- NaNd2IrO6 in P21/c, at 600 K: r²SCAN median mean free path Λ of thermal energy carriers 13 nm, median group velocity of heat-carrying phonons 2.4 km s⁻¹, median relaxation time of heat-carrying phonons 4.8 ps
- trigonal MgZnNiTi3O9 in P3, for T = 600 K: r2SCAN+U median mean free path Λ of thermal energy carriers 16 nm, median group velocity of heat-carrying phonons 4.1 km s⁻¹, median relaxation time of heat-carrying phonons 3.2 ps
- hexagonal SrIn2P2 in P6_3/mmc, for T = 600 K: r2SCAN+rVV10 median mean free path Λ of thermal energy carriers 32 nm, median group velocity of heat-carrying phonons 2.4 km s⁻¹, median relaxation time of heat-carrying phonons 16 ps
- hexagonal V3S4 in P6_3/m, for T = 300 K: r²SCAN median mean free path Λ of thermal energy carriers 39 nm, median group velocity of heat-carrying phonons 3.0 km s⁻¹, median relaxation time of heat-carrying phonons 14 ps
- orthorhombic Cs2Ag2ZrTe4 in C222, for T = 300 K: r2SCAN+rVV10 median mean free path Λ of thermal energy carriers 20 nm, median group velocity of heat-carrying phonons 1.3 km s⁻¹, median relaxation time of heat-carrying phonons 14 ps
- orthorhombic PtSn4 in Ccce, for T = 300 K: r²SCAN median mean free path Λ of thermal energy carriers 45 nm, median group velocity of heat-carrying phonons 1.6 km s⁻¹, median relaxation time of heat-carrying phonons 23 ps
- cubic Ti7VN8 in Fm-3m, for T = 300 K: r²SCAN median mean free path Λ of thermal energy carriers 300 nm, median group velocity of heat-carrying phonons 5.2 km s⁻¹, median relaxation time of heat-carrying phonons 44 ps
- tetragonal PrOI in P4/nmm, for T = 600 K: r2SCAN+rVV10 median mean free path Λ of thermal energy carriers 12 nm, median group velocity of heat-carrying phonons 2.2 km s⁻¹, median relaxation time of heat-carrying phonons 6.0 ps
- rhombohedral Mn2FeNbO6 in R3, for T = 600 K: r2SCAN+U median mean free path Λ of thermal energy carriers 14 nm, median group velocity of heat-carrying phonons 3.5 km s⁻¹, median relaxation time of heat-carrying phonons 3.3 ps
- V4Fe2Si5 in Ibam, at 300 K: r²SCAN median mean free path Λ of thermal energy carriers 47 nm, median group velocity of heat-carrying phonons 4.3 km s⁻¹, median relaxation time of heat-carrying phonons 10 ps
- wurtzite BAs, for T = 600 K: r²SCAN median mean free path Λ of thermal energy carriers 310 nm, median group velocity of heat-carrying phonons 3.4 km s⁻¹, median relaxation time of heat-carrying phonons 80 ps
- cubic ordered Mg0.75Cd0.25S in P-43m, for T = 300 K: r²SCAN median mean free path Λ of thermal energy carriers 95 nm, median group velocity of heat-carrying phonons 2.9 km s⁻¹, median relaxation time of heat-carrying phonons 37 ps
- CuVO3F in P-1, at 600 K: r²SCAN median mean free path Λ of thermal energy carriers 6.0 nm, median group velocity of heat-carrying phonons 3.3 km s⁻¹, median relaxation time of heat-carrying phonons 1.7 ps
- tetragonal ordered AlSb0.5P0.5 in P-4m2, for T = 300 K: r2SCAN+rVV10 median mean free path Λ of thermal energy carriers 270 nm, median group velocity of heat-carrying phonons 2.8 km s⁻¹, median relaxation time of heat-carrying phonons 99 ps
- Ca2BiInO6 in P21/c, at 300 K: r²SCAN median mean free path Λ of thermal energy carriers 29 nm, median group velocity of heat-carrying phonons 3.0 km s⁻¹, median relaxation time of heat-carrying phonons 7.6 ps
- MgSe2O5 in Pbcn, at 300 K: r²SCAN median mean free path Λ of thermal energy carriers 28 nm, median group velocity of heat-carrying phonons 2.5 km s⁻¹, median relaxation time of heat-carrying phonons 10 ps